{"formula": "NbB2", "sg": "P6/mmm", "case": "Mo migration by the vacancy mechanism, on Nb's site, paired with a vacancy of Nb", "xc": "r2SCAN meta-GGA", "Bader charge of Mo (in the lowest state) [e]": 1.01, "magnetic moment of Mo (in the lowest state) [μB]": 0, "relaxation volume (in the lowest state) [Å³]": -6.3, "shortest Mo-B distance (in the lowest state) [Å]": 2.40, "shortest Mo-Nb distance (in the lowest state) [Å]": 3.07}
{"formula": "bare β-Ga2O3(010)", "case": "Mo atom (in ClMoO2; bonded to 2 O and Cl, and to 2 O of the surface) of reacted MoO2Cl2 (split into ClMoO2 (on Ga and O) and Cl (on Ga)), coverage 0.73 per nm²", "xc": "r²SCAN on r²SCAN+rVV10 geometries", "remark": "the surface is metastable, as it has a lower form; other products may be lower; less sure, as electrons probably drifted into a level that the hole pulls down", "Bader charge of Mo (with the core hole, counting its charge) [e]": 2.35, "adsorbate's gain of Bader electrons with the core hole (which overstates the charge transfer)": 0.76}